First-principles data

With r2SCAN meta-GGA, we obtain for NiPtV$_{6}$ in Pm$\bar{3}$, No. 200 a mean imaginary dielectric constant ε₂ due to interband transitions at wavelengths of 800 to 2500 nm of 67. Calculations on C$_{10}$H$_{15}$Br$_{2}$N$_{3}$Zn in P$\bar{1}$, No. 2 with r2SCAN+rVV10 yield a B/G of 2.82, a compressional wave velocity of 2.79 km s⁻¹, a speed of sound (transverse waves) of 1.37 km s⁻¹, a Debye sound velocity v$_{D}$ of 1.54 km s⁻¹, a Debye temperature T$_{D}$ of 209 K and a lower limit of lattice thermal conductivity of 0.64 W m-1 K-1.